Calculated properties

Task: estimate the LDA result for rhombohedral CdZn₄Te₅ [R3m].
Answer: electron effective mass m* 0.06 mₑ

Task: estimate the r²SCAN result for monoclinic MgGa₂Se₂Te₂ [C2] (remark: doubtful).
Answer: electron effective mass m* 0.22 mₑ

Q: What does MS0 give for rhombohedral PdGeF₆ [R-3m] (remark: doubtful: it relaxed to a cell whose proportions differ from the given one's by over 8%)?
A: The electron effective mass m* is 0.87 mₑ.

Q: What does vdW-DF3-opt1 give for monoclinic Bi₄Te₄I₃Cl [Cm]?
A: The electron effective mass m* is 0.25 mₑ.

Q: What does r2SCAN+D3(BJ) give for monoclinic Ca₄H₆BrCl [C2/m] (remark: doubtful)?
A: The electron effective mass m* is 0.58 mₑ.

Task: estimate the GGA-PBEsol result for monoclinic K₂NaSc₃Se₆ [Cm] (remark: doubtful).
Answer: electron effective mass m* 0.75 mₑ

Task: estimate the r2SCAN+rVV10 result for rhombohedral Cu₃VSSe₃ [R3m].
Answer: electron effective mass m* 1.62 mₑ

Task: estimate the BLYP+D4 result for orthorhombic Be₂Mg₂STe₃ [Pmm2].
Answer: electron effective mass m* 0.38 mₑ

Task: estimate the r2SCAN+D3(BJ) result for orthorhombic Rb₂P₃N₃ [Fmmm].
Answer: electron effective mass m* 0.22 mₑ

Q: What does GLLB-SC give for trigonal MgCd₂S₃ [P3m1] ((0001) plane strained biaxially by +2.4%)?
A: The electron effective mass m* is 0.21 mₑ.

Task: estimate the EV93 result for monoclinic KAgAcScSe₄ [P2/m] (remark: doubtful).
Answer: electron effective mass m* 0.65 mₑ

Task: estimate the GGA-PBEsol result for SrBaPCl [P3m1].
Answer: electron effective mass m* 0.34 mₑ

Task: estimate the WC result for rhombohedral LaGaSe₂ [R-3m].
Answer: electron effective mass m* 0.72 mₑ

Task: estimate the HSE result for tetragonal K₂HfCl₄Br₂ [I4/m] (remark: doubtful).
Answer: electron effective mass m* 2.01 mₑ

Q: What does PBEsol+U give for tetragonal Zn₂SnS₄ [I-42m]?
A: The electron effective mass m* is 0.24 mₑ.

Task: estimate the r²SCAN result for CsYIn2I4Br2 [P1].
Answer: electron effective mass m* 1.87 mₑ